Calculated properties

| compound | case | method | remark | d33 [pm/V] | d31 [pm/V] | d32 [pm/V] | d15 [pm/V] | d24 [pm/V] | substrate-clamped piezoelectric response d33,f along c [pm/V] |
|---|---|---|---|---|---|---|---|---|---|
| polar orthorhombic (Pca21) ZrO2 with Ce on 6.25% of the cation sites | stress-free, one quasi-random Zr30Ce2O64 cell, single domain, axis 1 the long one and 3 along the polarization as counted from fluorite | r2SCAN | not checked against measurements | -2.2 | -3.7 | -3.0 | -3.4 | 8.8 | -4.22 |